monoclinic As3In5S3 (Pm) was studied in DFT-PBEsol, where its theoretical largest eigenvalue gap in the neighborhood of the Fermi level equals 0.214 eV and its theoretical E_LUMO − E_HOMO equals 0.214 eV.

Within r2SCANh, Te substituting for S (site 2 of 2) in Cd2Zn2S3Se (Fmm2) (1 in 12) is found to have a theoretical largest eigenvalue gap in the neighborhood of the Fermi level of 1.973 eV and a theoretical E_LUMO − E_HOMO of 1.973 eV.

A Te_Se center (site 2 of 4) in monoclinic Li2Se4SnZn (Pc) (1/16 substitution) was studied in DFT-HSE06, where its theoretical largest eigenvalue gap in the neighborhood of the Fermi level equals 2.497 eV and its theoretical E_LUMO − E_HOMO equals 2.497 eV. In the lab, undoped Li2Se4SnZn (monoclinic, Pc) shows a band gap of 2.0 eV.

A Mo_Cd center in CdP2Sn chalcopyrite (1/8 substitution) was studied in DFT-HSE06, where its theoretical largest eigenvalue gap in the neighborhood of the Fermi level equals 0.697 eV and its theoretical E_LUMO − E_HOMO equals 0.697 eV. Experiment gives undoped CdP2Sn (chalcopyrite, I-42d) a band gap of 1.17 eV.

A Rh_Pt center (site 2 of 2) in monoclinic HfPt2Se8Sn (P2/m) (1/4 substitution) was studied in r2SCAN+rVV10, where its theoretical largest eigenvalue gap in the neighborhood of the Fermi level equals 0.383 eV and its theoretical E_LUMO − E_HOMO equals 0.000 eV.

Within DFT-PBEsol, a Rb_Cs center in orthorhombic CeCsCuS3 (Cmcm) (16.7% Rb substitution) is found to have a theoretical largest eigenvalue gap in the neighborhood of the Fermi level of 0.825 eV and a theoretical E_LUMO − E_HOMO of 0.825 eV.

Within DFT-PBEsol, monoclinic Bi2O6S (C2/c) is found to have a theoretical largest eigenvalue gap in the neighborhood of the Fermi level of 2.774 eV and a theoretical E_LUMO − E_HOMO of 2.774 eV.

Within DFT-HSE06, a neutral V_S center (site 1 of 2) in rhombohedral CsS2Sc (R3m) (28 atoms/cell) (remark: doubtful: the moment doesn't fit the electron count, so bands are partly filled on this k-mesh) is found to have a theoretical largest eigenvalue gap in the neighborhood of the Fermi level of 2.222 eV, a theoretical E_LUMO − E_HOMO of 0.000 eV, a net magnetic moment of the simulation cell (spin only) of 0.750 Bohr magnetons and a largest local magnetic moment (spin contribution) of 0.061 Bohr magnetons.